Task: estimate the PET-MAD-S 1.6 (machine-learned potential) result for GaB3As4 (R3m) (at 10 GPa) (remark: without LO-TO splitting).
Answer: highest Γ-point phonon frequency 719 cm^-1

Q: What does HSE06 give for Pd3PtAg2S6 (P-3m1) (at 8 GPa) (remark: without LO-TO splitting)?
A: The highest Γ-point phonon frequency is 379 cm^-1.

Task: estimate the HSE06 result for the Pd-Ag-Zn compound Pd2Ag2Zn (I4/mmm, no. 139) (remark: without LO-TO splitting).
Answer: highest Γ-point phonon frequency 208 cm^-1

Q: What does BEEF-vdW give for ordered Na0.5Li0.5O (P-6m2, no. 187) (remark: without LO-TO splitting)?
A: The highest Γ-point phonon frequency is 667 cm^-1.

Task: estimate the PBEsol result for the W-Ir-Pt compound W2IrPt (P4/mmm, no. 123) (remark: without LO-TO splitting).
Answer: highest Γ-point phonon frequency 185 cm^-1

Task: estimate the PET-MAD-S 1.6 (machine-learned potential) result for Ba2Zn4Al2SiGe (Amm2) (-1.5% uniaxial strain along [001]) (remark: without LO-TO splitting).
Answer: highest Γ-point phonon frequency 343 cm^-1

Task: estimate the MACE-MPA-0 (machine-learned potential) result for lead tin oxide (PbSn4O9) (C2, no. 5) (remark: without LO-TO splitting).
Answer: highest Γ-point phonon frequency 739 cm^-1

Task: estimate the r²SCAN result for the Nb-Co-Ir compound Nb4Co3Ir (I4/mmm, no. 139) (uniaxial strain ∥ [110]: -4.5%, transverse dimensions constant) (remark: without LO-TO splitting).
Answer: highest Γ-point phonon frequency 302 cm^-1